DFT results

thiospinel CoRh2S4 in Fd-3m (double counting: following, bands: r2scan, kelvin: 600, wavelength: 633) was studied in r2SCAN+DMFT at 600 K with no U on the anions, where its DMFT-calculated reflectivity R at λ = 633 nm equals 39 %, its DMFT-calculated linear absorption coefficient for 633 nm light equals 26.0 per μm, its optical absorption edge of the insulator at α = 5 μm⁻¹ from dynamical mean-field theory equals 0.8 eV and its solar absorptance α$_{s}$ of the 200 nm insulating film (DMFT) equals 92 %.
O$_{6}$TaV$_{3}$ in R3 (double counting: following, bands: r2scan, kelvin: 600, wavelength: 633) was studied in r2SCAN+DMFT at 600 K with no U on the anions (remark: with a gap that is probably too wide), where its DMFT-calculated reflectivity R at λ = 633 nm equals 20 %, its DMFT-calculated linear absorption coefficient for 633 nm light equals 9.0 per μm, its optical absorption edge of the insulator at α = 5 μm⁻¹ from dynamical mean-field theory equals 1.4 eV and its share of incident solar energy absorbed by a 200 nm thin film in DMFT equals 70 %.
OV in Cmcm (double counting: following, bands: r2scan, kelvin: 600, wavelength: 633) was studied in r2SCAN+DMFT at 600 K with no U on the anions, where its DMFT-calculated reflectivity R at λ = 633 nm equals 26 %, its DMFT-calculated linear absorption coefficient for 633 nm light equals 16.6 per μm, its optical absorption edge of the insulator at α = 5 μm⁻¹ from dynamical mean-field theory equals 1.0 eV and its share of incident solar energy absorbed by a 200 nm thin film in DMFT equals 80 %.
Nb$_{3}$O$_{6}$V$_{2}$ in R3 (double counting: following, bands: r2scan, kelvin: 600, wavelength: 633) was studied in r2SCAN+DMFT at 600 K with no U on the anions, where its DMFT-calculated reflectivity R at λ = 633 nm equals 35 %, its DMFT-calculated linear absorption coefficient for 633 nm light equals 14.4 per μm, its optical absorption edge of the insulator at α = 5 μm⁻¹ from dynamical mean-field theory equals 1.5 eV and its solar absorptance α$_{s}$ of the 200 nm insulating film (DMFT) equals 68 %.
CrMoO$_{3}$ in R3c (double counting: following, bands: r2scan, kelvin: 600, wavelength: 633) was studied in r2SCAN+DMFT at 600 K with no U on the anions, where its DMFT-calculated reflectivity R at λ = 633 nm equals 25 %, its DMFT-calculated linear absorption coefficient for 633 nm light equals 16.6 per μm, its optical absorption edge of the insulator at α = 5 μm⁻¹ from dynamical mean-field theory equals 1.2 eV and its share of incident solar energy absorbed by a 200 nm thin film in DMFT equals 79 %.
Within r2SCAN+DMFT at 600 K with no U on the anions, VO2 in P4/nmm (double counting: following, bands: r2scan, kelvin: 600, wavelength: 633) is found to have a DMFT-calculated reflectivity R at λ = 633 nm of 18 %, a DMFT-calculated linear absorption coefficient for 633 nm light of 6.2 per μm, an optical absorption edge of the insulator at α = 5 μm⁻¹ from dynamical mean-field theory of 1.5 eV and a share of incident solar energy absorbed by a 200 nm thin film in DMFT of 54 %.
Within r2SCAN+DMFT at 600 K with no U on the anions, CoIr$_{2}$S$_{4}$ in Fd$\bar{3}$m (double counting: following, bands: r2scan, kelvin: 600, wavelength: 633) is found to have a DMFT-calculated reflectivity R at λ = 633 nm of 34 %, a DMFT-calculated linear absorption coefficient for 633 nm light of 19.8 per μm, an optical absorption edge of the insulator at α = 5 μm⁻¹ from dynamical mean-field theory of 1.1 eV and a solar absorptance α$_{s}$ of the 200 nm insulating film (DMFT) of 79 %.
CrLiO$_{4}$Pd in Imma (double counting: fixed, bands: r2scan, kelvin: 600, wavelength: 633) was studied in r2SCAN+DMFT at 600 K with no U on the anions and a fixed double counting, where its DMFT-calculated reflectivity R at λ = 633 nm equals 24 %, its DMFT-calculated linear absorption coefficient for 633 nm light equals 12.4 per μm, its optical absorption edge of the insulator at α = 5 μm⁻¹ from dynamical mean-field theory equals 1.3 eV and its solar absorptance α$_{s}$ of the 200 nm insulating film (DMFT) equals 72 %.